First-principles data

[HSEsol] CrVO3 [No. 161]: total magnetic moment per atom = 0.20 μ_B/atom
[DFT (PBE)] RhCo [R-3m], +2% uniaxial strain along [1-100]: total magnetic moment per atom = 1.10 μ_B/atom
[r2SCAN meta-GGA] MgMn3S4 [No. 115]: total magnetic moment per atom = 0.00 μ_B/atom
[DFT (PBEsol)] CdMnSeTe [No. 8], +1.5% uniaxial strain along [100]: total magnetic moment per atom = 0.00 μ_B/atom
[PBE+U] Mg2VGaO5 [Cc]: total magnetic moment per atom = 0.22 μ_B/atom
[B3LYP] MgFeF4 [No. 65], -0.75% uniaxial strain along [001]: total magnetic moment per atom = 0.67 μ_B/atom
[vdW-DF-C09] NiCdO4 [No. 38], at 5 GPa: total magnetic moment per atom = 0.03 μ_B/atom
[r2SCAN meta-GGA] CeNi5 [No. 191], at 12 GPa, started as Imm2: total magnetic moment per atom = 0.17 μ_B/atom
[DFT-LDA] MnFeCo3Ni3 [No. 166]: total magnetic moment per atom = 1.24 μ_B/atom
[DFT (PBE)] Rb2OsCl3Br3 [No. 42]: total magnetic moment per atom = 0.22 μ_B/atom
[r2SCAN meta-GGA] CsGe3VO9 [P-6c2]: total magnetic moment per atom = 0.00 μ_B/atom
[TASK] CdCl2-type NiCl2 [No. 166], -2% biaxial strain in the (0001) plane: total magnetic moment per atom = 0.67 μ_B/atom